Simulation summary

## fluorine-terminated m-ZrO2(-111) with a F surface density of 18.0 nm⁻², top Zr atom (originally bonded to 6 F; already out on the surface, 6.4 Å from its lattice site) carrying 4 OCH3 (the surface has 4 F fewer), rebuilt surface structure, A_cell = 1.33 nm²
r²SCAN+rVV10 results
remark: includes a rearrangement of the surface; the surface has many rebuilt forms, and lower ones may exist; the surface is metastable, as it has a lower form
Bader charge of the Zr atom: 2.68 e
total Bader charge of the ligands: -2.42 e
outward displacement of the Zr atom: -0.61 Å
length of the Zr atom's shortest bond to the surface: 2.39 Å
number of the Zr atom's remaining bonds to the surface: 1